Compound, Symmetry, Functional, Result
CaHfO3, Cmcm, r2SCAN, "κL along the highest-κ direction at room temperature (r2SCAN, BTE) 13.77 W/m-K"
Sc2TeS2, P-3m1, r2SCAN+rVV10, "κL along the highest-κ direction at room temperature (r2SCAN, BTE) 8.12 W/m-K"
Lu3AlO6, R-3, r2SCAN, "κL along the highest-κ direction at room temperature (r2SCAN, BTE) 11.95 W/m-K; r2SCAN isotope effect P = (κ_pure − κ_nat)/κ_nat on the lattice thermal conductivity at room temperature 0.02 %"
RaTa2O6, Cmcm, r2SCAN, "κL along the highest-κ direction at room temperature (r2SCAN, BTE) 4.78 W/m-K"
InGa2N3, Cmc21, r2SCAN, "κL along the highest-κ direction at room temperature (r2SCAN, BTE) 68.89 W/m-K"
Cu2Ga2Te3S, C2, r2SCAN, "κL along the highest-κ direction at room temperature (r2SCAN, BTE) 7.45 W/m-K"
Sr3(BO3)2, R-3c, r2SCAN, "κL along the highest-κ direction at room temperature (r2SCAN, BTE) 1.32 W/m-K"
Ga2Te3, Cc, r2SCAN, "κL along the highest-κ direction at room temperature (r2SCAN, BTE) 3.81 W/m-K"
stannite-type Cu2CdGeTe4, -, r2SCAN+rVV10, "κL along the highest-κ direction at room temperature (r2SCAN, BTE) 5.54 W/m-K"
Mg3WN4, Pmn21, r2SCAN, "κL along the highest-κ direction at room temperature (r2SCAN, BTE) 41.66 W/m-K"
LiNbO3-type ZnTiO3, -, r2SCAN, "κL along the highest-κ direction at room temperature (r2SCAN, BTE) 5.65 W/m-K"
NaSmSe2, R-3m, r2SCAN, "κL along the highest-κ direction at room temperature (r2SCAN, BTE) 4.10 W/m-K"
MgZn3O4, Cm, r2SCAN, "κL along the highest-κ direction at room temperature (r2SCAN, BTE) 32.00 W/m-K"
CdZnS2, P-4m2, r2SCAN+rVV10, "κL along the highest-κ direction at room temperature (r2SCAN, BTE) 13.99 W/m-K"
BiCdO3, R3, r2SCAN, "κL along the highest-κ direction at room temperature (r2SCAN, BTE) 3.09 W/m-K"
Bi2OS2, P4/nmm, r2SCAN+rVV10, "κL along the highest-κ direction at room temperature (r2SCAN, BTE) 3.90 W/m-K"
Er2Sn2O7, Fd-3m, r2SCAN, "κL along the highest-κ direction at room temperature (r2SCAN, BTE) 3.13 W/m-K"
SrTb2Se4, Pnma, r2SCAN, "κL along the highest-κ direction at room temperature (r2SCAN, BTE) 2.43 W/m-K"
Ca2GeO4, Pnma, r2SCAN, "κL along the highest-κ direction at room temperature (r2SCAN, BTE) 8.07 W/m-K"
ZnIn2SnP4, I-42m, r2SCAN+rVV10, "κL along the highest-κ direction at room temperature (r2SCAN, BTE) 39.73 W/m-K"
ZnIn2SnO6, R3, r2SCAN, "κL along the highest-κ direction at room temperature (r2SCAN, BTE) 7.07 W/m-K"
zinc blende ZnTe, -, r2SCAN+rVV10, "κL along the highest-κ direction at room temperature (r2SCAN, BTE) 20.51 W/m-K"
NaLiGa2Si4O12, C2, r2SCAN, "κL along the highest-κ direction at room temperature (r2SCAN, BTE) 5.32 W/m-K"
InGaN2, P3m1, r2SCAN, "κL along the highest-κ direction at room temperature (r2SCAN, BTE) 82.96 W/m-K"